compound	system	theory	remark	result
thiophene adsorbed on α-cristobalite SiO2(101) with 2.4 OSiMe3 and 2.4 OH per nm²	adsorbed as the whole molecule, 0.61 per square nanometre	r²SCAN+rVV10	one of several forms of this termination	distortion energy of the surface on adsorption 0.03 eV; adsorbate deformation energy 0.00 eV; interaction term of the adsorption energy, with adsorbate and surface in their deformed geometries -0.54 eV; dispersion component of the adsorption energy from the nonlocal correlation functional -0.34 eV
CH2 adsorbate on a hydroxylated monoclinic HfO2(-111) surface with terminal and bridging OH coverages of 2.3 and 2.3 per nm², respectively	adsorbed as the whole molecule, 0.76 per square nanometre	r²SCAN+rVV10	at best metastable, as a reacted form is lower in r2SCAN+rVV10; a bond of the surface opens	distortion energy of the surface on adsorption 1.19 eV; adsorbate deformation energy 0.30 eV; interaction term of the adsorption energy, with adsorbate and surface in their deformed geometries -4.11 eV; dispersion component of the adsorption energy from the nonlocal correlation functional -0.15 eV; change in vibrational zero-point energy (ZPE) due to adsorption 0.26 eV; highest adsorbate harmonic frequency 3068 cm^-1